Relaxed structures from a DFT study of an O vacancy near the interface of SiO2 on Si0.75Ge0.25(001) strained to Si

They can include metastable forms and reference structures, such as a clean host or a free molecule. Learned potentials proposed many of the starting structures, and made any amorphous part.

A reaction's end (Ge20H9NO68Si113), relaxed in r2SCAN:
211
Lattice="10.8886 0 0 0 10.8886 0 0.5327 0.1803 30.2467" pbc="T T T"
O 8.336 2.692 0.228
O 2.821 8.181 0.151
Si 4.415 4.081 0.641
Si 1.673 7.078 0.591
Si 3.941 9.306 0.621
Si 1.284 1.255 0.686
Si 7.262 1.547 0.747
Si 7.455 7.357 0.732
Si 9.153 9.074 0.728
Si 9.455 3.746 0.838
Si 2.819 5.39 1.833
Si 8.326 5.507 1.939
Si 0.102 8.182 1.949
Si 5.586 8.185 1.919
Si 2.829 0.029 1.952
Si 5.697 2.747 2.048
Si 8.301 10.828 2.07
Si 0.045 2.565 2.172
Si 4.203 6.764 3.236
Si 4.211 1.396 3.305
Si 1.494 4.052 3.292
Si 1.466 9.547 3.319
Si 7.003 4.145 3.376
Si 9.694 6.795 3.351
Si 6.85 9.541 3.378
Si 9.603 1.255 3.51
Si 2.865 8.166 4.621
Si 2.871 2.756 4.685
Ge 0.134 5.4 4.728
Ge 5.532 5.442 4.717
Si 8.291 8.182 4.681
Si 8.307 2.75 4.756
Ge 0.121 10.807 4.823
Ge 5.505 10.905 4.756
Ge 1.507 1.399 6.12
Ge 6.914 1.413 6.143
Si 4.178 4.083 6.125
Si 9.651 4.062 6.147
Ge 1.521 6.835 6.092
Ge 6.931 6.846 6.115
Si 4.141 9.505 6.099
Si 9.595 9.475 6.164
Si 11.002 2.734 7.522
Si 5.533 2.763 7.513
Si 8.29 5.437 7.482
Si 2.854 5.457 7.503
Si 5.525 8.208 7.486
Si 10.989 8.153 7.496
Si 2.833 10.879 7.491
Si 8.277 10.894 7.509
Si 4.164 1.393 8.83
Si 9.63 6.801 8.844
Si 1.46 9.525 8.841
Si 9.616 1.386 8.875
Si 1.492 4.087 8.854
Si 6.929 4.099 8.856
Si 4.179 6.857 8.864
Si 6.891 9.551 8.852
Si 2.862 2.76 10.22
Si 8.276 2.766 10.248
Ge 10.98 5.419 10.235
Ge 5.555 5.475 10.228
Si 2.82 8.218 10.239
Si 8.268 8.18 10.17
Ge 5.5 10.927 10.229
Ge 10.979 10.876 10.239
Ge 1.504 1.396 11.621
Si 4.188 4.123 11.616
Ge 1.468 6.823 11.642
Si 9.569 9.501 11.579
Si 4.133 9.59 11.64
Ge 6.857 1.447 11.654
Si 9.623 4.088 11.665
Ge 6.948 6.858 11.652
Si 8.205 10.852 12.915
Si 11.006 2.735 12.992
Si 2.876 5.459 13.014
Si 10.875 8.138 12.968
Si 5.522 8.258 12.953
Si 5.509 2.862 13.075
Si 8.306 5.467 13.057
Si 2.824 10.938 13.079
Si 9.572 1.314 14.195
Si 1.51 4.083 14.346
Si 4.225 6.908 14.325
Si 1.364 9.472 14.254
Si 4.149 1.519 14.442
Si 6.871 9.557 14.35
Si 6.945 4.178 14.461
Si 9.587 6.842 14.483
Si 10.839 10.777 15.544
Si 8.366 2.703 15.644
Si 2.755 8.203 15.622
Ge 5.612 0.176 15.707
Ge 11.065 5.444 15.758
Ge 5.721 5.769 15.811
Si 8.175 8.235 15.81
Si 2.967 3.009 15.887
O 0.975 0.941 16.272
Si 3.922 9.835 16.773
Si 10.039 3.675 16.96
Si 4.156 4.621 17.033
Si 7.285 1.221 17.081
Si 1.775 6.616 17.074
Si 9.36 9.776 17.055
Si 0.759 2.046 17.436
O 2.272 2.655 17.391
Ge 6.773 7.241 17.528
H 2.996 10.752 17.489
O 3.007 5.666 17.628
O 8.328 10.949 17.595
O 4.937 3.969 18.311
H 9.545 4.082 18.288
O 6.782 2.064 18.383
O 0.996 7.191 18.382
Si 5.133 8.794 18.354
O 9.95 9.015 18.388
O 11.214 1.246 18.774
Si 6.253 3.424 19.073
Si 10.543 7.693 19.131
O 7.437 4.538 19.166
O 9.437 6.496 19.176
H 4.098 8.142 19.188
O 5.83 9.989 19.267
Si 7.854 6.103 19.436
H 4.209 6.232 19.592
N 4.937 6.293 20.291
Si 10.931 1.234 20.363
O 5.775 3.058 20.563
O 11.023 8.135 20.611
O 9.337 1.158 20.703
H 5.076 5.356 20.657
Si 5.638 10.325 20.839
O 0.671 2.601 20.931
O 7.695 6.355 21.05
O 0.705 10.764 20.973
O 4.648 0.69 21.125
O 3.256 2.894 21.325
O 7.058 10.782 21.433
Si 4.723 2.267 21.503
O 5.051 8.965 21.489
Si 4.684 7.39 21.601
Si 10.936 9.412 21.598
O 1.644 4.968 21.658
Si 8.579 0.215 21.796
Si 1.782 3.337 21.838
O 9.364 9.693 21.873
O 3.104 7.312 21.997
Si 7.168 6.135 22.573
Si 2.333 6.048 22.655
O 5.691 6.789 22.731
O 7.095 4.547 22.947
O 5.298 2.517 22.998
O 0.774 9.085 22.988
O 8.646 0.95 23.225
O 1.47 2.849 23.343
O 3.48 5.177 23.4
O 8.117 6.935 23.602
O 1.301 6.63 23.75
Si 6.27 3.484 23.867
H 1.959 3.222 24.085
Si 0.776 8.082 24.248
Si 8.099 1.162 24.721
O 7.23 2.526 24.743
O 5.391 4.339 24.922
Si 3.959 5.068 24.93
O 10.207 7.857 24.864
Si 8.753 7.22 25.056
O 7.216 10.745 25.149
O 1.687 8.741 25.388
O 2.802 4.129 25.577
O 4.043 6.519 25.618
O 9.371 1.383 25.697
O 8.805 5.78 25.806
O 5.448 8.791 25.944
O 7.955 8.309 25.956
Si 6.894 9.512 26.162
H 3.006 10.673 26.325
O 0.785 2.638 26.378
Si 4.575 7.624 26.678
Si 2.275 9.462 26.708
Si 10.181 2.176 26.844
Si 2.049 3.516 26.864
O 9.387 3.543 27.222
Si 8.998 5.12 27.267
O 3.307 8.37 27.358
O 3.107 2.566 27.623
O 5.257 4.141 27.662
O 1.089 9.883 27.735
O 6.927 10.156 27.655
O 1.63 4.751 27.807
O 5.469 6.813 27.768
O 5.392 1.437 27.954
O 10.179 5.976 27.999
O 10.361 1.127 28.069
O 7.614 5.263 28.079
Si 4.57 2.792 28.264
Si 6.036 5.407 28.34
Si 6.16 0.22 28.712
Si 0.608 5.493 28.809
Si 11.048 10.716 28.766
O 9.937 9.712 29.396
O 1.409 6.711 29.502
H 7.703 7.311 29.542
O 5.095 10.198 29.527
O 7.229 0.921 29.691
O 4.441 3.077 29.854
O 10.982 4.411 29.884
O 5.771 5.34 29.944
O 1.01 0.31 30.049
H 2.331 2.42 29.979

A reaction's end (Ge20H9NO68Si113), relaxed in r2SCAN:
211
Lattice="10.8886 0 0 0 10.8886 0 0.5327 0.1803 30.2467" pbc="T T T"
O 8.338 2.706 0.242
O 2.825 8.194 0.151
Si 4.403 4.118 0.626
Si 1.666 7.1 0.593
Si 3.945 9.318 0.623
Si 1.291 1.273 0.7
Si 9.147 9.106 0.736
Si 7.256 1.567 0.757
Si 9.456 3.777 0.821
Si 7.461 7.377 0.751
Si 2.818 5.413 1.844
Si 5.589 8.199 1.934
Si 2.832 0.033 1.965
Si 5.683 2.767 2.042
Si 8.33 5.519 1.954
Si 0.1 8.201 1.957
Si 8.294 10.847 2.089
Si 0.057 2.604 2.165
Si 4.222 1.396 3.318
Si 1.508 4.064 3.312
Si 4.213 6.77 3.252
Si 1.476 9.546 3.336
Si 7.006 4.144 3.384
Si 9.706 6.798 3.366
Si 6.858 9.543 3.402
Si 9.622 1.272 3.508
Si 2.876 8.161 4.647
Si 2.881 2.749 4.703
Ge 5.54 5.436 4.734
Si 8.301 8.175 4.702
Si 8.316 2.746 4.768
Ge 0.143 5.4 4.752
Ge 0.129 10.811 4.832
Ge 5.512 10.899 4.783
Ge 1.525 1.381 6.144
Si 4.198 4.064 6.146
Ge 1.542 6.819 6.122
Ge 6.949 6.826 6.14
Si 4.159 9.486 6.135
Ge 6.938 1.396 6.167
Si 9.666 4.045 6.172
Si 9.616 9.463 6.18
Si 5.551 2.74 7.54
Si 2.874 5.427 7.531
Si 8.306 5.412 7.516
Si 11.007 8.136 7.522
Si 5.545 8.175 7.525
Si 2.846 10.855 7.526
Si 8.297 10.867 7.537
Si 11.017 2.707 7.551
Si 9.641 1.347 8.912
Si 4.191 1.361 8.863
Si 1.519 4.049 8.886
Si 6.95 4.062 8.894
Si 4.205 6.806 8.907
Si 9.656 6.772 8.874
Si 1.478 9.493 8.882
Si 6.922 9.514 8.889
Si 8.298 8.137 10.217
Si 2.884 2.714 10.264
Si 8.297 2.719 10.285
Ge 5.573 5.412 10.29
Ge 11.007 5.382 10.261
Si 2.845 8.173 10.27
Ge 10.993 10.832 10.295
Ge 5.529 10.888 10.261
Ge 1.539 1.34 11.674
Ge 6.893 1.387 11.705
Si 4.22 4.035 11.694
Si 9.657 4.039 11.687
Ge 1.506 6.768 11.677
Ge 6.979 6.804 11.695
Si 9.595 9.444 11.65
Si 4.171 9.536 11.667
Si 11.033 2.69 13.029
Si 10.925 8.072 13.024
Si 5.557 8.211 12.991
Si 8.219 10.788 12.994
Si 2.913 5.405 13.062
Si 8.339 5.396 13.09
Si 2.866 10.863 13.122
Si 5.533 2.745 13.169
Si 9.611 1.26 14.24
Si 1.435 9.394 14.313
Si 1.542 4.029 14.386
Si 4.273 6.859 14.366
Si 6.867 9.494 14.443
Si 6.985 4.1 14.5
Si 9.619 6.767 14.518
Si 4.192 1.353 14.562
Si 10.901 10.715 15.562
Si 8.366 2.601 15.701
Si 2.821 8.125 15.71
Ge 11.079 5.372 15.811
Ge 5.796 5.733 15.831
Si 8.212 8.163 15.842
Si 3.003 2.909 15.896
Ge 5.565 10.853 15.95
O 1.059 0.834 16.325
Si 10.069 3.578 16.969
Si 4.237 4.517 16.979
Si 1.829 6.516 17.097
Si 9.434 9.692 17.058
Si 7.319 1.087 17.162
Si 3.965 9.529 17.166
Si 0.806 1.982 17.438
O 2.315 2.601 17.414
O 3.06 5.528 17.601
Ge 6.852 7.183 17.599
O 8.414 10.851 17.645
H 2.998 10.482 17.78
O 5.077 3.866 18.231
H 9.654 3.944 18.335
O 10.091 8.913 18.343
O 6.878 1.935 18.488
O 1.184 7.126 18.472
O 11.204 1.241 18.786
Si 5.239 8.548 18.856
Si 6.364 3.344 19.069
O 7.558 4.448 19.123
O 9.641 6.385 19.139
Si 10.69 7.636 19.148
Si 8.062 5.997 19.362
O 5.94 9.964 19.42
H 5.072 5.64 19.564
H 3.484 5.895 19.56
N 4.297 5.87 20.175
Si 10.925 1.294 20.373
O 5.824 3.14 20.566
O 11.053 8.156 20.636
O 9.335 1.259 20.742
H 4.175 5.062 20.783
O 0.701 2.668 20.889
Si 5.621 10.444 20.946
O 4.61 0.825 21.026
O 7.848 6.283 20.955
O 0.686 10.82 20.977
Si 4.593 7.62 21.111
O 3.285 3.075 21.242
Si 4.718 2.37 21.461
O 1.649 5.073 21.596
Si 10.903 9.468 21.578
O 7.01 10.985 21.572
O 3.049 7.425 21.71
O 4.927 9.19 21.676
Si 8.576 0.295 21.822
Si 1.792 3.446 21.785
O 9.312 9.739 21.767
O 5.635 6.825 22.12
Si 7.07 6.175 22.385
Si 2.366 6.212 22.526
O 6.977 4.616 22.862
O 5.228 2.574 22.981
O 0.705 9.212 23.003
O 8.758 0.949 23.283
O 1.519 2.943 23.288
O 3.516 5.364 23.312
O 1.356 6.767 23.649
O 7.81 6.997 23.572
Si 6.217 3.549 23.821
H 1.955 3.365 24.038
Si 0.683 8.131 24.193
O 7.229 2.6 24.65
O 10.073 7.779 24.611
Si 8.094 1.231 24.721
O 5.331 4.389 24.886
Si 3.924 5.173 24.858
Si 8.61 7.247 24.953
O 7.173 10.839 25.149
O 2.731 4.257 25.492
O 1.452 8.726 25.463
O 4.045 6.602 25.58
O 9.319 1.46 25.751
O 8.708 5.834 25.758
O 7.94 8.392 25.894
O 5.426 8.865 25.957
Si 6.875 9.587 26.145
H 2.892 10.674 26.185
O 0.76 2.721 26.367
Si 4.546 7.692 26.667
Si 2.181 9.492 26.682
Si 2.038 3.607 26.806
Si 10.163 2.26 26.865
O 9.363 3.632 27.219
Si 8.971 5.21 27.228
O 3.252 8.425 27.313
O 3.132 2.663 27.525
O 5.306 4.182 27.646
O 6.928 10.208 27.648
O 1.635 4.816 27.79
O 5.416 6.866 27.77
O 1.081 9.969 27.773
O 10.186 6.054 27.924
O 5.368 1.471 27.966
O 10.366 1.218 28.098
O 7.613 5.381 28.081
Si 4.572 2.852 28.23
Si 6.028 5.474 28.335
Si 6.151 0.256 28.714
Si 0.587 5.549 28.774
Si 11.019 10.785 28.794
O 9.905 9.769 29.405
O 1.388 6.747 29.505
O 5.102 10.215 29.531
H 7.71 7.332 29.562
O 7.221 0.954 29.696
O 4.405 3.146 29.818
O 10.928 4.463 29.833
O 5.762 5.385 29.94
H 2.352 2.392 29.953
O 0.959 0.343 30.105

A reaction's end (Ge20H9NO68Si113), relaxed in r2SCAN:
211
Lattice="10.8886 0 0 0 10.8886 0 0.5327 0.1803 30.2467" pbc="T T T"
O 2.797 8.206 0.115
O 8.309 2.72 0.24
Si 1.631 7.116 0.564
Si 3.917 9.33 0.597
Si 1.276 1.3 0.71
Si 4.406 4.132 0.667
Si 9.14 9.118 0.745
Si 7.236 1.577 0.761
Si 9.42 3.796 0.823
Si 7.456 7.388 0.753
Si 2.798 5.435 1.832
Si 5.575 8.219 1.913
Si 2.824 0.047 1.956
Si 8.32 5.537 1.969
Si 0.098 8.217 1.958
Si 5.689 2.782 2.068
Si 8.29 10.865 2.087
Si 0.04 2.632 2.162
Si 4.207 6.789 3.239
Si 4.22 1.404 3.317
Si 1.504 4.082 3.307
Si 1.481 9.56 3.335
Si 7.012 4.16 3.404
Si 9.713 6.812 3.366
Si 6.855 9.556 3.39
Si 9.62 1.291 3.506
Si 2.887 8.182 4.643
Si 2.887 2.769 4.696
Ge 5.542 5.463 4.731
Si 8.31 8.196 4.692
Ge 5.523 0.028 4.779
Si 8.329 2.765 4.778
Ge 0.155 5.421 4.753
Ge 0.138 10.834 4.825
Ge 1.542 1.399 6.138
Si 4.211 4.082 6.141
Ge 1.562 6.838 6.119
Ge 6.969 6.845 6.129
Si 4.179 9.502 6.13
Ge 6.953 1.411 6.166
Si 9.688 4.063 6.173
Si 9.632 9.481 6.173
Si 0.158 2.73 7.548
Si 5.575 2.763 7.535
Si 8.331 5.437 7.508
Si 2.898 5.45 7.529
Si 0.144 8.16 7.515
Si 5.578 8.199 7.515
Si 2.875 10.879 7.517
Si 8.322 10.889 7.534
Si 4.222 1.38 8.858
Si 9.676 1.368 8.903
Si 1.551 4.069 8.884
Si 6.984 4.085 8.884
Si 4.249 6.828 8.893
Si 9.688 6.792 8.867
Si 1.516 9.514 8.871
Si 6.953 9.536 8.885
Si 8.338 8.163 10.208
Si 2.926 2.739 10.258
Si 8.341 2.749 10.273
Ge 5.615 5.436 10.282
Ge 11.046 5.408 10.259
Si 2.903 8.204 10.252
Ge 5.568 10.914 10.26
Ge 11.04 10.86 10.281
Ge 1.581 6.789 11.646
Si 9.651 9.467 11.63
Ge 1.586 1.364 11.666
Ge 6.944 1.418 11.689
Si 4.271 4.055 11.687
Si 9.703 4.058 11.688
Ge 7.026 6.826 11.685
Si 4.217 9.563 11.672
Si 11.093 2.713 13.029
Si 11.017 8.102 12.977
Si 5.611 8.232 12.988
Si 8.285 10.828 12.965
Si 2.969 5.427 13.052
Si 8.387 5.423 13.082
Si 2.918 10.904 13.127
Si 5.596 2.776 13.162
Si 9.675 1.281 14.239
Si 1.482 9.43 14.306
Si 1.618 4.041 14.388
Si 9.737 6.788 14.45
Si 4.336 6.864 14.361
Si 6.962 9.52 14.402
Si 7.029 4.139 14.506
Si 4.251 1.402 14.567
Si 10.97 10.755 15.588
Si 8.44 2.644 15.683
Si 2.871 8.145 15.677
Si 8.389 8.213 15.734
Ge 11.138 5.378 15.796
Si 3.089 2.973 15.934
Ge 5.865 5.776 15.856
Ge 5.659 10.886 15.901
O 1.138 0.885 16.324
Si 10.13 3.594 16.995
Si 7.375 1.15 17.13
Si 4.281 4.615 17.056
Si 1.862 6.552 17.076
Si 4.074 9.548 17.086
Si 9.489 9.747 17.066
O 2.383 2.64 17.441
Ge 7.018 7.311 17.443
Si 0.885 1.997 17.476
O 3.089 5.612 17.642
O 8.44 10.89 17.643
H 3.107 10.463 17.77
O 5.058 3.95 18.327
H 9.678 3.993 18.34
O 6.888 2.013 18.43
O 1.168 7.174 18.429
O 10.073 8.953 18.387
Si 5.203 8.363 18.73
O 0.45 1.198 18.826
Si 6.374 3.405 19.081
O 7.567 4.507 19.145
Si 10.685 7.657 19.146
O 9.63 6.425 19.226
H 5.194 6.912 19.159
Si 8.018 6.079 19.333
H 3.004 7.6 19.694
O 5.953 9.497 19.712
N 3.659 8.306 20.031
H 3.106 9.164 20.109
Si 10.991 1.222 20.401
O 5.885 3.067 20.572
O 11.17 8.139 20.621
O 9.393 1.146 20.727
O 4.688 0.741 20.932
O 7.71 6.39 20.93
O 0.685 2.611 20.964
Si 5.675 10.35 21.063
O 0.757 10.761 21.065
O 3.279 2.948 21.158
Si 4.734 2.305 21.394
Si 10.964 9.388 21.628
O 7.076 10.916 21.594
O 1.658 4.983 21.705
Si 4.278 7.91 21.665
Si 8.649 0.203 21.829
Si 1.846 3.346 21.806
O 9.369 9.641 21.779
O 5.364 6.744 21.873
O 4.927 9.324 22.113
Si 6.843 6.18 22.282
O 2.9 7.416 22.319
O 6.786 4.625 22.751
Si 2.243 6.019 22.807
O 5.174 2.49 22.947
O 0.735 9.027 23.053
O 8.845 0.832 23.298
O 1.648 2.794 23.309
O 3.466 5.192 23.46
O 7.397 7.002 23.578
Si 6.174 3.491 23.745
O 1.126 6.495 23.869
H 2.131 3.167 24.053
Si 0.471 7.942 24.228
O 9.783 7.712 24.309
O 7.288 2.58 24.474
Si 8.098 1.194 24.678
O 5.366 4.261 24.924
Si 8.37 7.22 24.865
Si 3.966 5.05 24.983
O 7.115 10.847 25.113
O 2.784 4.148 25.623
O 4.11 6.528 25.603
O 1.052 8.49 25.618
O 8.576 5.834 25.701
O 9.272 1.441 25.76
O 7.832 8.388 25.859
H 2.643 10.449 25.862
O 5.336 8.893 25.984
Si 6.798 9.609 26.129
O 0.709 2.706 26.412
Si 1.984 9.373 26.61
Si 4.484 7.686 26.679
Si 10.095 2.262 26.875
Si 1.988 3.564 26.899
O 9.283 3.642 27.169
Si 8.885 5.22 27.176
O 3.118 8.364 27.226
O 6.893 10.245 27.621
O 3.042 2.62 27.677
O 5.168 4.233 27.676
O 1.575 4.828 27.803
O 5.341 6.914 27.83
O 1.053 10.029 27.758
O 10.117 6.057 27.858
O 5.354 1.514 27.962
O 7.528 5.387 28.033
O 10.282 1.234 28.121
Si 4.52 2.861 28.286
Si 5.956 5.501 28.354
Si 6.122 0.282 28.706
Si 0.508 5.581 28.752
Si 10.985 10.816 28.798
O 9.899 9.774 29.411
O 1.31 6.782 29.486
O 5.064 10.23 29.498
H 7.727 7.324 29.561
O 7.189 0.959 29.703
O 10.845 4.502 29.81
O 4.433 3.129 29.879
H 2.345 2.439 29.993
O 5.754 5.394 29.962
O 0.943 0.389 30.089

A reaction's end (Ge20H9NO68Si113), relaxed in r2SCAN:
211
Lattice="10.8886 0 0 0 10.8886 0 0.5327 0.1803 30.2467" pbc="T T T"
O 2.805 8.204 0.135
O 8.316 2.719 0.247
Si 4.404 4.13 0.65
Si 1.641 7.113 0.575
Si 3.929 9.327 0.606
Si 1.278 1.293 0.708
Si 9.142 9.115 0.741
Si 7.24 1.573 0.757
Si 9.428 3.792 0.829
Si 7.455 7.386 0.753
Si 2.802 5.428 1.836
Si 5.577 8.213 1.924
Si 2.827 0.047 1.958
Si 8.318 5.534 1.968
Si 0.096 8.214 1.96
Si 5.686 2.781 2.059
Si 8.289 10.86 2.088
Si 0.041 2.622 2.168
Si 4.203 6.784 3.245
Si 4.218 1.407 3.317
Si 1.501 4.078 3.31
Si 1.476 9.56 3.335
Si 7.005 4.157 3.4
Si 9.706 6.812 3.369
Si 6.852 9.555 3.396
Si 9.614 1.286 3.51
Si 2.878 8.179 4.645
Si 2.88 2.766 4.7
Ge 5.535 5.456 4.734
Si 8.302 8.193 4.699
Si 8.32 2.762 4.777
Ge 0.146 5.417 4.754
Ge 0.13 10.829 4.83
Ge 5.514 10.915 4.78
Ge 1.529 1.398 6.141
Si 4.199 4.081 6.146
Ge 1.547 6.837 6.12
Ge 6.954 6.843 6.135
Si 4.165 9.503 6.132
Ge 6.94 1.41 6.167
Si 9.675 4.062 6.175
Si 9.62 9.48 6.179
Si 5.56 2.759 7.539
Si 2.881 5.449 7.532
Si 8.315 5.433 7.512
Si 5.557 8.197 7.519
Si 11.016 8.156 7.52
Si 2.857 10.876 7.522
Si 8.305 10.888 7.537
Si 0.141 2.727 7.551
Si 4.202 1.381 8.862
Si 9.655 1.368 8.908
Si 1.531 4.069 8.887
Si 6.965 4.082 8.89
Si 4.221 6.83 8.9
Si 9.667 6.791 8.872
Si 1.493 9.513 8.877
Si 6.933 9.534 8.887
Si 8.314 8.161 10.212
Si 2.903 2.739 10.262
Si 8.319 2.746 10.283
Ge 5.59 5.437 10.281
Ge 11.021 5.403 10.263
Si 2.869 8.2 10.265
Ge 5.542 10.909 10.261
Ge 11.013 10.857 10.287
Si 9.62 9.466 11.639
Ge 1.558 1.365 11.667
Ge 6.914 1.412 11.693
Si 4.242 4.066 11.688
Si 9.681 4.058 11.697
Ge 1.537 6.788 11.664
Ge 6.997 6.825 11.686
Si 4.187 9.563 11.676
Si 11.07 2.711 13.039
Si 10.966 8.098 13.002
Si 5.578 8.229 12.988
Si 8.25 10.82 12.975
Si 2.934 5.429 13.063
Si 8.358 5.426 13.086
Si 2.882 10.902 13.128
Si 5.564 2.779 13.153
Si 9.641 1.278 14.238
Si 1.446 9.427 14.312
Si 1.589 4.043 14.405
Si 4.292 6.88 14.368
Si 6.909 9.518 14.412
Si 7.01 4.125 14.497
Si 9.678 6.787 14.488
Si 4.213 1.416 14.552
Si 10.93 10.751 15.586
Si 8.418 2.642 15.688
Si 2.831 8.156 15.702
Ge 11.105 5.378 15.81
Ge 5.8 5.731 15.833
Si 8.318 8.222 15.784
Ge 5.614 10.911 15.884
Si 3.06 2.962 15.951
O 1.111 0.896 16.28
Si 10.109 3.587 17.004
Si 7.334 1.155 17.125
Si 4.244 4.596 17.087
Si 1.817 6.559 17.098
Si 3.994 9.62 17.087
Si 9.454 9.753 17.1
Si 0.857 1.977 17.464
O 2.357 2.616 17.452
Ge 7.005 7.163 17.472
O 3.059 5.617 17.647
O 8.393 10.896 17.65
H 3.079 10.537 17.817
O 6.81 2.033 18.393
O 5.05 4.048 18.401
H 9.656 3.98 18.35
O 1.124 7.177 18.439
O 10.024 8.941 18.407
Si 5.392 8.546 18.559
O 0.409 1.139 18.772
Si 6.351 3.399 19.123
O 7.573 4.476 19.186
O 9.605 6.415 19.246
Si 10.66 7.661 19.187
H 3.742 7.003 19.306
Si 8.022 6.036 19.413
O 5.979 9.705 19.55
H 5.195 6.375 19.646
N 4.673 7.249 19.647
Si 11.031 1.201 20.368
O 5.896 3.031 20.604
H 3.555 9.003 20.593
O 9.446 1.191 20.724
O 11.092 8.131 20.662
O 0.774 2.585 20.863
O 7.627 6.409 20.947
Si 5.741 10.361 21.039
O 0.792 10.751 21.025
O 4.692 0.712 21.053
O 3.33 2.949 21.214
Si 4.334 7.946 21.394
O 7.143 0.129 21.465
Si 4.763 2.276 21.475
Si 10.997 9.412 21.646
O 1.623 4.927 21.674
Si 8.683 0.273 21.83
Si 1.862 3.315 21.798
O 2.917 7.291 21.916
O 9.414 9.716 21.852
O 5.325 9.155 22.025
O 5.324 6.714 22.076
Si 6.806 6.207 22.368
Si 2.301 6.023 22.661
O 6.857 4.63 22.806
O 5.232 2.497 23.009
O 0.804 9.075 23.056
O 8.807 0.942 23.287
O 1.613 2.737 23.284
O 3.464 5.182 23.406
O 7.5 7.015 23.603
Si 6.204 3.528 23.804
O 1.26 6.562 23.779
H 2.042 3.149 24.041
Si 0.572 7.962 24.208
O 9.893 7.694 24.346
O 7.285 2.623 24.596
Si 8.103 1.231 24.704
O 5.355 4.324 24.935
Si 3.939 5.088 24.933
Si 8.461 7.234 24.883
O 7.147 10.857 25.121
O 2.771 4.177 25.598
O 4.063 6.56 25.577
O 1.159 8.498 25.604
O 8.628 5.846 25.729
O 9.302 1.436 25.771
O 7.924 8.416 25.869
H 2.682 10.505 25.908
O 5.402 8.867 25.957
Si 6.849 9.603 26.12
O 0.731 2.707 26.405
Si 4.516 7.687 26.65
Si 2.042 9.395 26.621
Si 10.123 2.26 26.88
Si 2.008 3.574 26.879
O 9.317 3.64 27.193
Si 8.915 5.218 27.195
O 3.192 8.409 27.247
O 3.065 2.624 27.648
O 6.911 10.231 27.623
O 5.214 4.204 27.674
O 1.594 4.816 27.817
O 5.368 6.886 27.789
O 1.075 10.009 27.77
O 10.138 6.056 27.893
O 5.357 1.491 27.97
O 10.319 1.232 28.128
O 7.558 5.377 28.056
Si 4.536 2.848 28.274
Si 5.979 5.486 28.339
Si 6.139 0.266 28.703
Si 0.534 5.571 28.766
Si 11.005 10.803 28.798
O 9.906 9.771 29.412
O 1.335 6.775 29.497
O 5.089 10.218 29.514
H 7.716 7.323 29.565
O 7.204 0.954 29.7
O 10.877 4.498 29.837
O 4.426 3.126 29.869
H 2.338 2.431 29.984
O 5.747 5.397 29.95
O 0.952 0.365 30.104
